* HZO (HfZrO$_4$) [Pc], complex formed by a Sc-for-Hf substitution and an Y-for-Hf substitution (ScHf–YHf), polar orthorhombic phase, Hf and Zr in alternate (001) planes, charge -1, spin 1/2, about C1 symmetry, nucleus: O with 2 Zr at 2.05 to 2.17 Å and 1 Hf at 2.16 Å, 2.82 Å from the atom with the most spin: DD-PBE0 on HSE06 geometries (remark: this charge is never the stable one) ¹⁷O isotropic hyperfine coupling constant -3.41 MHz, ¹⁷O dipolar hyperfine coupling T (A∥ = a$_{iso}$ + 2T) -2.61 MHz, quadrupolar coupling constant χ of oxygen-17 1.92 MHz, Voronoi atomic spin population ρ 0.014 electrons
* α-Al2O3 [R-3c], La on Al's site next to a vacancy of O, charge -1, spin 1/2, about C1 symmetry, nucleus: O with 4 Al at 1.86 to 2.06 Å, 2.9 Å from the atom with the most spin: r2SCAN on HSE06 geometries (remark: in a test radical the isotropic part was over 25% off the all-electron value) ¹⁷O isotropic hyperfine coupling constant -27.8 MHz, ¹⁷O dipolar hyperfine coupling T (A∥ = a$_{iso}$ + 2T) -3.08 MHz
* monoclinic HfO2 [P21/c], S on O's site next to Sc on Hf's site, charge 0, spin 1/2, on the O site with 3 Hf at a mean 2.08 Å, about C1 symmetry, nucleus: O with 3 Hf at 2.07 to 2.13 Å, 2.62 Å from the atom with the most spin: HSE06 (remark: this charge is never the stable one) ¹⁷O isotropic hyperfine coupling constant -5.19 MHz, ¹⁷O dipolar hyperfine coupling T (A∥ = a$_{iso}$ + 2T) -3.87 MHz, quadrupolar coupling constant χ of oxygen-17 -1.37 MHz, quadrupolar asymmetry parameter η$_Q$ 0.89, Voronoi atomic spin population ρ 0.022 electrons, atomic s spin population ρ$_s$ (PAW sphere) 0.001 electrons
* rutile GeO2 [P42/mnm], Cr on Ge's site, charge +1, spin 1/2, about D2h symmetry, nucleus: O with 1 Cr at 1.88 Å and 2 Ge at 1.91 Å, 1.88 Å from the atom with the most spin, mean of 2 alike: r2SCAN on HSE06 geometries (remark: in a test radical the isotropic part was over 25% off the all-electron value) ¹⁷O isotropic hyperfine coupling constant 2.91 MHz, ¹⁷O dipolar hyperfine coupling T (A∥ = a$_{iso}$ + 2T) -2.05 MHz
* monoclinic zirconia [P2$_1$/c], complex formed by a C-for-O substitution and a Ti-for-Zr substitution (CO–TiZr), charge -1, spin 1/2, on the O site with 4 Zr at a mean 2.21 Å, about C1 symmetry, nucleus: O with 3 Zr at 2.05 to 2.17 Å, 2.98 Å from the atom with the most spin: HSE06 (remark: this charge is never the stable one) ¹⁷O isotropic hyperfine coupling constant -6.82 MHz, ¹⁷O dipolar hyperfine coupling T (A∥ = a$_{iso}$ + 2T) -3.37 MHz, quadrupolar coupling constant χ of oxygen-17 -0.68 MHz, quadrupolar asymmetry parameter η$_Q$ 0.28, Voronoi atomic spin population ρ 0.024 electrons, atomic s spin population ρ$_s$ (PAW sphere) 0.001 electrons
* cubic yttrium oxide [Ia-3], complex formed by a Ca-for-Y substitution and a Ge-for-Y substitution (CaY–GeY), charge +2, spin 1, on the Y site with 6 O at a mean 2.28 Å and the Y site with 6 O at a mean 2.28 Å, about C1 symmetry, nucleus: O with 2 Y at 2.24 to 2.29 Å and 1 Ca at 2.38 Å, with the most spin: DD-PBE0 on HSE06 geometries ¹⁷O isotropic hyperfine coupling constant -20.9 MHz, ¹⁷O dipolar hyperfine coupling T (A∥ = a$_{iso}$ + 2T) -63.6 MHz, quadrupolar coupling constant χ of oxygen-17 -15.8 MHz, Voronoi atomic spin population ρ 0.876 electrons
* zircon-type ZrSiO$_4$, complex formed by a F-for-O substitution and a La-for-Zr substitution (FO–LaZr), charge -1, spin 1/2, about Cs symmetry, nucleus: O with 1 Si at 1.61 Å and 2 Zr at 2.18 to 2.21 Å, 2.21 Å from the atom with the most spin, mean of 2 alike: r2SCAN on HSE06 geometries (remark: this charge is never the stable one; in a test radical the isotropic part was over 25% off the all-electron value) ¹⁷O isotropic hyperfine coupling constant 2.14 MHz, ¹⁷O dipolar hyperfine coupling T (A∥ = a$_{iso}$ + 2T) -1.26 MHz
* IGZO (InGaZnO$_4$) [P2/m], Co-for-Ga substitution (CoGa), Ga and Zn ordered in rows, charge -1, spin 3/2, about Cs symmetry, nucleus: O with 1 Ga at 1.85 Å, 2 Zn at 1.95 to 2.19 Å and 1 Co at 2.02 Å, 2.02 Å from the atom with the most spin, mean of 2 alike: DD-PBE0 on HSE06 geometries ¹⁷O isotropic hyperfine coupling constant -13.0 MHz, ¹⁷O dipolar hyperfine coupling T (A∥ = a$_{iso}$ + 2T) -2.15 MHz, quadrupolar coupling constant χ of oxygen-17 3.74 MHz, Voronoi atomic spin population ρ 0.045 electrons
* beta-gallium oxide [C2/m], K-for-Ga substitution (KGa), charge -1, spin 1/2, on the Ga site with 6 O at a mean 2.00 Å, about C1 symmetry, nucleus: O with 2 Ga at 1.91 to 2.08 Å and 1 K at 2.35 Å, with the most spin: r2SCAN on HSE06 geometries (remark: this charge is never the stable one; in a test radical the isotropic part was over 25% off the all-electron value) ¹⁷O isotropic hyperfine coupling constant -104 MHz, ¹⁷O dipolar hyperfine coupling T (A∥ = a$_{iso}$ + 2T) -114 MHz
* hafnon (hafnium silicate), Y-for-Hf substitution (YHf), charge 0, spin 1/2, about C1 symmetry, nucleus: O with 1 Si at 1.66 Å and 2 Hf at 2.20 to 2.28 Å, 2.31 Å from the atom with the most spin: HSE06 (remark: the defect's images may have set the spin's place) ¹⁷O isotropic hyperfine coupling constant -50.1 MHz, ¹⁷O dipolar hyperfine coupling T (A∥ = a$_{iso}$ + 2T) -55.0 MHz, quadrupolar coupling constant χ of oxygen-17 4.16 MHz, quadrupolar asymmetry parameter η$_Q$ 0.89, Voronoi atomic spin population ρ 0.330 electrons, atomic s spin population ρ$_s$ (PAW sphere) 0.008 electrons
* A-type lanthanum oxide, complex formed by a Si-for-La substitution and an O vacancy defect (SiLa–VO), charge 0, spin 1/2, on the O site with 4 La at a mean 2.39 Å, about Cs symmetry, nucleus: O with 4 La at 2.33 to 2.43 Å, 2.43 Å from the atom with the most spin, mean of 2 alike: HSE06 (remark: this charge is never the stable one) ¹⁷O isotropic hyperfine coupling constant -2.56 MHz, ¹⁷O dipolar hyperfine coupling T (A∥ = a$_{iso}$ + 2T) -3.65 MHz, quadrupolar coupling constant χ of oxygen-17 0.94 MHz, quadrupolar asymmetry parameter η$_Q$ 0.82, Voronoi atomic spin population ρ 0.077 electrons, p-projected spin magnetization within the atom's PAW sphere 0.013 electrons
* zinc oxide (ZnO), complex formed by an Ag-for-Zn substitution and a H interstitial ($\mathrm{Ag_{Zn}}$–$\mathrm{H_{i}}$), charge +1, spin 1/2, about Cs symmetry, nucleus: O with 3 Zn at 1.94 to 2.01 Å and 1 Ag at 2.02 Å, 2.02 Å from the atom with the most spin, mean of 2 alike: PBEsol on HSE06 geometries (remark: sensitive to the k-mesh) ¹⁷O isotropic hyperfine coupling constant -7.27 MHz, ¹⁷O dipolar hyperfine coupling T (A∥ = a$_{iso}$ + 2T) -19.1 MHz, quadrupolar coupling constant χ of oxygen-17 -2.13 MHz, Voronoi atomic spin population ρ 0.120 electrons